Simulation summary

At the r²SCAN-D4/SMD//B3LYP-D4 level, the aqueous cleavage of the Ga-O bond of Ga(OH)2(H2O)-OSn(OH)3 (a cluster model of an oxide of In, Ga, Zn or Sn, such as IGZO or ITO) by HF (3 further explicit waters, etchant at 1 mol/L, a path on which the metal first binds the new group) (remark: this method missed its lab check; the change with temperature is unreliable; the metal has fewer neighbors than in many solids, so may react far more easily than its film; the metal may hold too few waters; ωB97M-V's barriers on metals are below measured ones; forms with a further bridge, which can be much lower, were left out) shows a log10 of the Eyring rate per bond in s⁻¹ (80 °C, 1 mol/L of etchant) of 8.0.

According to LC-ωPBE-D3(BJ)/SMD//B3LYP-D4, the aqueous cleavage of the Hf-N bond of HfF3-NH2 (a cluster model of the oxidised surface of a nitride of Hf) by acid hydrolysis with H3O⁺ (3 further explicit waters, etchant at 1 mol/L, hydrolysis) (remark: this method missed its lab check; the change with temperature is unreliable; the metal has fewer neighbors than in many solids, so may react far more easily than its film; the metal may hold too few waters; ωB97M-V's barriers on metals are below measured ones) has a log10 of the Eyring rate per bond in s⁻¹ (80 °C, 1 mol/L of etchant) of 5.7 and a log10 of the Eyring rate per bond in s⁻¹ (160 °C, 1 mol/L of etchant) of 7.2.

At the ωB97M-V/C-PCM//B3LYP-D4 level, aqueous Y-O scission with H<sub>3</sub>PO<sub>4</sub> as the etching species (YCl<sub>2</sub>(H<sub>2</sub>O)-OY(OH)<sub>2</sub>(H<sub>2</sub>O) cluster for Y<sub>2</sub>O<sub>3</sub>) (extra explicit waters: 3, etchant: 1 M, path: new group binds to the metal first) (remark: this method missed its lab check; the change with temperature is unreliable; the metal has fewer neighbors than in many solids, so may react far more easily than its film; the metal may hold too few waters; ωB97M-V's barriers on metals are below measured ones; forms with a further bridge, which can be much lower, were left out) shows a log10 of the Eyring rate per bond in s⁻¹ (80 °C, 1 mol/L of etchant) of 1.5 and a log10 of the Eyring rate per bond in s⁻¹ (160 °C, 1 mol/L of etchant) of 3.3.

At the ωB97M-V/C-PCM//B3LYP-D4 level, Si-C bond oxidation of the low-k SiCOH model cluster Si(OH)F<sub>2</sub>-CH<sub>3</sub> by aqueous H<sub>2</sub>O<sub>2</sub>/F⁻ (microsolvated by 3 additional waters, 1 M etchant with its components preassociated, oxidation via a stepwise route) (remark: this method missed its lab check; the change with temperature is unreliable; probably too high, as this functional overestimates saddles with a long O-O bond) shows a log10 of the Eyring rate per bond in s⁻¹ (80 °C, 1 mol/L of preassociated etchant) of -7.7.

According to r²SCAN-D4/SMD//B3LYP-D4, the aqueous cleavage of the Y-O bond of Y(OH)F(H2O)-OY(OH)2(H2O) (a cluster model of Y2O3) by OH⁻ (3 further explicit waters, etchant at 1 mol/L, hydrolysis) (remark: this method missed its lab check; the change with temperature is unreliable; the metal has fewer neighbors than in many solids, so may react far more easily than its film; the metal may hold too few waters; ωB97M-V's barriers on metals are below measured ones; forms with a further bridge, which can be much lower, were left out) has a log10 of the Eyring rate per bond in s⁻¹ (80 °C, 1 mol/L of etchant) of 7.9.

According to ωB97M-V/C-PCM//B3LYP-D4, the aqueous cleavage of the Sn-O bond of Sn(CH3)2(OH)-OSn(OH)2CH3 (a cluster model of a tin-oxo resist) by F⁻ (extra explicit waters: 3, etchant: 1 M, path: new group binds to the metal first) (remark: this method missed its lab check; the change with temperature is unreliable; rough, as its top isn't a saddle; the metal has fewer neighbors than in many solids, so may react far more easily than its film; the metal may hold too few waters; ωB97M-V's barriers on metals are below measured ones; forms with a further bridge, which can be much lower, were left out) has a log10 of the Eyring rate per bond in s⁻¹ (80 °C, 1 mol/L of etchant) of 7.7.

At the r²SCAN-D4/SMD//B3LYP-D4 level, the Si–O cleavage reaction Si(CH<sub>3</sub>)(OH)<sub>2</sub>–OSi(OH)<sub>3</sub> + OH⁻ + N(CH<sub>3</sub>)<sub>4</sub>⁺ in water (cluster model of low-κ OSG) (reactants plus 3 explicit H2O, preformed etchant complex conc. 1 M, associative mechanism) (remark: this method missed its lab check; the change with temperature is unreliable) shows a log10 of the Eyring rate per bond in s⁻¹ (80 °C, 1 mol/L of preassociated etchant) of 1.8.

According to ωB97M-V/SMD//B3LYP-D4, Si–O bond scission in aqueous Si(OSiH<sub>3</sub>)<sub>2</sub>F-OSiH<sub>3</sub>, a molecular model of SiO<sub>2</sub>, by H2O with the aid of H<sub>3</sub>PO<sub>4</sub> (3 extra explicit H2O, [etchant] = 1 M, associative pathway) (remark: this method missed its lab check) has a log10 of the Eyring rate per bond in s⁻¹ (25 °C, 1 mol/L of etchant) of 1.9 and a log10 of the second-order Eyring rate constant per bond in L mol⁻¹ s⁻¹ (25 °C, dilute limit) of 1.9.

According to PBE0-D3(BJ)/SMD//B3LYP-D4, the wet chemical oxidation of the Si-Si bond of Si(SiH<sub>3</sub>)(OH)<sub>2</sub>-SiH<sub>3</sub> (Si cluster model) with aqueous HOCl (microsolvated by 3 additional waters, 1 mol/L etchant, concerted oxidation) (remark: this method missed its lab check; the change with temperature is unreliable; only the oxidant's O transfer was searched, and its Cl transfer may be much faster) has a log10 of the Eyring rate per bond in s⁻¹ (80 °C, 1 mol/L of etchant) of 1.2.

According to ωB97M-V/C-PCM//B3LYP-D4, the aqueous oxidation of the Ge-Si bond of GeH(SiH3)(OH)-SiH3 (a cluster model of SiGe) by H2O2 with HCl (3 further explicit waters, etchant at 1 mol/L, its parts already together, multistep oxidation) (remark: this method missed its lab check; the change with temperature is unreliable; ωB97M-V's barriers for Ge and SiGe are far above those from measured etch rates) has a log10 of the Eyring rate per bond in s⁻¹ (80 °C, 1 mol/L of preassociated etchant) of -1.7.

According to PBE0-D3(BJ)/SMD//B3LYP-D4, Zn-O bond cleavage in Zn(OH)(H<sub>2</sub>O)<sub>2</sub>-OZn(OH)(H<sub>2</sub>O)<sub>2</sub> (a cluster model for In, Ga, Zn or Sn oxides such as IGZO or ITO) by H<sub>2</sub>PO<sub>4</sub>⁻ in aqueous solution (extra explicit waters: 3, etchant: 1 M, path: new group binds to the metal first) (remark: this method missed its lab check; the change with temperature is unreliable; the metal has fewer neighbors than in many solids, so may react far more easily than its film; the metal may hold too few waters; ωB97M-V's barriers on metals are below measured ones; forms with a further bridge, which can be much lower, were left out) has a log10 of the Eyring rate per bond in s⁻¹ (80 °C, 1 mol/L of etchant) of 9.8 and a log10 of the Eyring rate per bond in s⁻¹ (160 °C, 1 mol/L of etchant) of 10.4.

At the LC-ωPBE-D3(BJ)/SMD//B3LYP-D4 level, the wet-etch reaction in which aqueous HF<sub>2</sub>⁻ breaks the Si-Si bond of silicon modeled as a SiF<sub>3</sub>-SiH<sub>2</sub>OH cluster (3 extra explicit H2O, [etchant] = 1 M, associative pathway) (remark: this method missed its lab check; the change with temperature is unreliable) shows a log10 of the Eyring rate per bond in s⁻¹ (80 °C, 1 mol/L of etchant) of 1.4.

At the r²SCAN-D4/SMD//B3LYP-D4 level, the aqueous cleavage of the Ge-Ge bond of Ge(OGeH3)(GeH3)2-GeH3 (a cluster model of germanium under its native oxide) by water (associative reaction in pure water with 3 more waters included explicitly) (remark: this method missed its lab check; the change with temperature is unreliable; ωB97M-V's barriers for Ge and SiGe are far above those from measured etch rates) shows a log10 of the Eyring rate per bond in s⁻¹ (80 °C, in pure water) of -8.4 and a log10 of the Eyring rate per bond in s⁻¹ (160 °C, in pure water) of -6.1.

At the ωB97M-V/C-PCM//B3LYP-D4 level, the reaction of the F⁻ anion with ScCl<sub>2</sub>(H<sub>2</sub>O)–NHSc(OH)<sub>2</sub>(H<sub>2</sub>O) (model compound for ScN) that cleaves the Sc–N linkage in water (extra explicit waters: 3, etchant: 1 M, path: new group binds to the metal first) (remark: this method missed its lab check; the change with temperature is unreliable; the metal has fewer neighbors than in many solids, so may react far more easily than its film; the metal may hold too few waters; ωB97M-V's barriers on metals are below measured ones; forms with a further bridge, which can be much lower, were left out) shows a log10 of the Eyring rate per bond in s⁻¹ (80 °C, 1 mol/L of etchant) of 1.5.

According to DLPNO-CCSD(T)/CBS//B3LYP-D4 plus ωB97M-V/SMD solvation, the aqueous oxidation of the Si-H bond of Si(SiH3)2(OH)-H (a cluster model of silicon) by H2O2 with F⁻ (3 further explicit waters, etchant at 1 mol/L, its parts already together, multistep oxidation) (remark: this method missed its lab check; the change with temperature is unreliable) has a log10 of the Eyring rate per bond in s⁻¹ (80 °C, 1 mol/L of preassociated etchant) of -1.5.

At the PBE0-D3(BJ)/SMD//B3LYP-D4 level, the aqueous-phase hydrolysis of the Si-O linkage by H<sub>3</sub>O⁺ in the SiF<sub>3</sub>-OSiH<sub>3</sub> cluster representing SiO<sub>2</sub> (6 extra explicit H2O, [etchant] = 1 M, associative pathway) (remark: this method missed its lab check; the change with temperature is unreliable; rough, as its top isn't a saddle; probably too high, as the hydronium must stay beside the bond) shows a log10 of the Eyring rate per bond in s⁻¹ (80 °C, 1 mol/L of etchant) of 5.3 and a log10 of the Eyring rate per bond in s⁻¹ (160 °C, 1 mol/L of etchant) of 4.9.

According to r²SCAN-D4/SMD//B3LYP-D4, the aqueous-phase hydrolysis of the Si-O linkage by H<sub>3</sub>O⁺ in the Si(OSiH<sub>3</sub>)(OH)<sub>2</sub>-OH cluster representing SiO<sub>2</sub> (3 extra explicit H2O, [etchant] = 1 M, associative pathway) (remark: this method missed its lab check; the change with temperature is unreliable; probably too high, as the hydronium must stay beside the bond) has a log10 of the Eyring rate per bond in s⁻¹ (80 °C, 1 mol/L of etchant) of 1.4 and a log10 of the Eyring rate per bond in s⁻¹ (160 °C, 1 mol/L of etchant) of 1.7.

At the ωB97M-V/C-PCM//B3LYP-D4 level, the Ge-Ge bond oxidation of Ge(SiH<sub>3</sub>)<sub>2</sub>(OH)-GeH<sub>3</sub> (SiGe cluster model) by peracetic acid in aqueous solution (microsolvated by 3 additional waters, 1 mol/L etchant, concerted oxidation) (remark: this method missed its lab check; ωB97M-V's barriers for Ge and SiGe are far above those from measured etch rates) shows a log10 of the Eyring rate per bond in s⁻¹ (25 °C, 1 mol/L of etchant) of -9.5.

At the r²SCAN-D4/SMD//B3LYP-D4 level, the aqueous cleavage of the Ge-Ge bond of GeH2(GeH3)-GeH3 (a cluster model of germanium) by HF2⁻ (1 further explicit water, etchant at 1 mol/L, direct path with no adduct) (remark: this method missed its lab check; the change with temperature is unreliable; a lower path may exist; with so few waters the barrier may be far off; ωB97M-V's barriers for Ge and SiGe are far above those from measured etch rates) shows a log10 of the Eyring rate per bond in s⁻¹ (80 °C, 1 mol/L of etchant) of -9.6.

At the ωB97M-V/C-PCM//B3LYP-D4 level, oxidation of the Si-H bond of Si(SiH<sub>3</sub>)F<sub>2</sub>-H by H<sub>2</sub>O<sub>2</sub> in F⁻-containing aqueous solution, Si(SiH<sub>3</sub>)F<sub>2</sub>-H modelling Si (microsolvated by 3 additional waters, 1 M etchant with its components preassociated, oxidation via a stepwise route) (remark: this method missed its lab check; the change with temperature is unreliable) shows a log10 of the Eyring rate per bond in s⁻¹ (80 °C, 1 mol/L of preassociated etchant) of 1.0.

At the LC-ωPBE-D3(BJ)/SMD//B3LYP-D4 level, the aqueous cleavage of the Si-O bond of Si(C(CH3)3)(OH)2-OSiH3 (a cluster model of a low-k film or a silane's monolayer) by acid hydrolysis with H3O⁺ (3 extra explicit H2O, [etchant] = 1 M, associative pathway) (remark: this method missed its lab check; the change with temperature is unreliable; probably too high, as the hydronium must stay beside the bond) shows a log10 of the Eyring rate per bond in s⁻¹ (80 °C, 1 mol/L of etchant) of -4.6 and a log10 of the Eyring rate per bond in s⁻¹ (160 °C, 1 mol/L of etchant) of -3.3.

According to ωB97M-V/C-PCM//B3LYP-D4, Si–H bond breaking in the silicon cluster model Si(SiH<sub>3</sub>)F<sub>2</sub>–H by neutral HF and the H<sub>3</sub>O⁺ cation in aqueous solution (reactants plus 3 explicit H2O, preformed etchant complex conc. 1 M, associative mechanism) (remark: this method missed its lab check; the change with temperature is unreliable) has a log10 of the Eyring rate per bond in s⁻¹ (80 °C, 1 mol/L of preassociated etchant) of -0.4.

According to PBE0-D3(BJ)/SMD//B3LYP-D4, the aqueous reaction Si(NH<sub>2</sub>)<sub>2</sub>(OH)-NHSiH<sub>3</sub> + HF<sub>2</sub>⁻ (Si–N scission, SiN_x cluster model) (4 extra explicit H2O, [etchant] = 1 M, associative pathway) (remark: this method missed its lab check; the change with temperature is unreliable; probably overstates the barrier, as another protonated group would leave first; ωB97M-V's Si-N barriers are far below those from measured etch rates) has a log10 of the Eyring rate per bond in s⁻¹ (80 °C, 1 mol/L of etchant) of 3.2.

At the ωB97M-V/C-PCM//B3LYP-D4 level, aqueous-phase scission of the gallium–oxygen bond in GaF<sub>2</sub>(H<sub>2</sub>O)-OGa(OH)<sub>2</sub>(H<sub>2</sub>O) (a molecular model for Ga<sub>2</sub>O<sub>3</sub>) by the HF<sub>2</sub>⁻ ion (extra explicit waters: 3, etchant: 1 M, path: new group binds to the metal first) (remark: this method missed its lab check; the change with temperature is unreliable; the metal has fewer neighbors than in many solids, so may react far more easily than its film; the metal may hold too few waters; ωB97M-V's barriers on metals are below measured ones; forms with a further bridge, which can be much lower, were left out) shows a log10 of the Eyring rate per bond in s⁻¹ (80 °C, 1 mol/L of etchant) of 7.3.

According to r²SCAN-D4/SMD//B3LYP-D4, the aqueous oxidation of the Si-Ge bond of SiH2-Ge on an edge of a ten-atom cage cut from silicon and capped with H, as on a (100) face, with Si elsewhere (a cluster model of SiGe) by H2O2 (3 extra explicit H2O, [etchant] = 1 M, multistep oxidation pathway) (remark: this method missed its lab check; the change with temperature is unreliable; ωB97M-V's barriers for Ge and SiGe are far above those from measured etch rates) has a log10 of the Eyring rate per bond in s⁻¹ (80 °C, 1 mol/L of etchant) of -1.3.

According to ωB97M-V/C-PCM//B3LYP-D4, the wet-etch step in which water, helped by HF, breaks the Si-O bond of Si(OH)<sub>3</sub>-OH in aqueous solution (3 extra explicit H2O, [etchant] = 1 M, associative pathway) (remark: this method missed its lab check; the change with temperature is unreliable) has a log10 of the Eyring rate per bond in s⁻¹ (80 °C, 1 mol/L of etchant) of -1.6.

According to LC-ωPBE-D3(BJ)/SMD//B3LYP-D4, the aqueous cleavage of the Si-N bond of Si(NH2)(OH)2-NHSiH3 (a cluster model of silicon nitride) by HO2⁻ (keeping its O-O bond) (3 further explicit waters, etchant at 1 mol/L, associative path) (remark: this method missed its lab check; the change with temperature is unreliable; a deeper minimum may come first, from which it would be higher; ωB97M-V's Si-N barriers are far below those from measured etch rates) has a log10 of the Eyring rate per bond in s⁻¹ (80 °C, 1 mol/L of etchant) of 5.4.

According to LC-ωPBE-D3(BJ)/SMD//B3LYP-D4, the aqueous cleavage of the Si-Si bond of SiH-Si at a corner of a ten-atom cage cut from silicon and capped with H, as on a (111) face (a cluster model of silicon) by water (helped by NH3) (3 additional explicit water molecules, 1 M etchant, direct pathway without adduct formation) (remark: this method missed its lab check; the change with temperature is unreliable) has a log10 of the Eyring rate per bond in s⁻¹ (80 °C, 1 mol/L of etchant) of -3.8.

At the PBE0-D3(BJ)/SMD//B3LYP-D4 level, the splitting of the Ge-Ge bond by HF under aqueous conditions in the Ge(GeH<sub>3</sub>)(OH)<sub>2</sub>-GeH<sub>3</sub> cluster representing germanium (6 extra explicit H2O, [etchant] = 1 M, associative pathway) (remark: this method missed its lab check; the change with temperature is unreliable; ωB97M-V's barriers for Ge and SiGe are far above those from measured etch rates) shows a log10 of the Eyring rate per bond in s⁻¹ (80 °C, 1 mol/L of etchant) of -7.6.

According to ωB97M-V/SMD//B3LYP-D4, the joint attack of H<sub>3</sub>PO<sub>4</sub> and H<sub>3</sub>O⁺ in water cleaving the Si-O bond in Si(CH<sub>3</sub>)<sub>3</sub>-OSi(OH)<sub>3</sub>, a cluster representing a silylated oxide or low-k film (3 additional explicit water molecules, 1 M preassociated etchant, direct pathway without adduct formation) (remark: this method missed its lab check) has a log10 of the Eyring rate per bond in s⁻¹ (25 °C, 1 mol/L of preassociated etchant) of -4.8.

According to r²SCAN-D4/SMD//B3LYP-D4, the aqueous-phase hydrolysis of the Si-O linkage by H<sub>3</sub>O⁺ in the SiF<sub>3</sub>-OSi(OH)<sub>3</sub> cluster representing SiO<sub>2</sub> (6 extra explicit H2O, [etchant] = 1 M, associative pathway) (remark: this method missed its lab check; the change with temperature is unreliable; probably too high, as the hydronium must stay beside the bond) has a log10 of the Eyring rate per bond in s⁻¹ (80 °C, 1 mol/L of etchant) of 5.6 and a log10 of the Eyring rate per bond in s⁻¹ (160 °C, 1 mol/L of etchant) of 4.9.

According to PBE0-D3(BJ)/SMD//B3LYP-D4, the aqueous oxidation of the Si-Si bond of SiF3-SiH2OH (a cluster model of silicon) by HO2⁻ (3 further explicit waters, etchant at 1 mol/L, multistep oxidation) (remark: this method missed its lab check; the change with temperature is unreliable) has a log10 of the Eyring rate per bond in s⁻¹ (80 °C, 1 mol/L of etchant) of 5.0.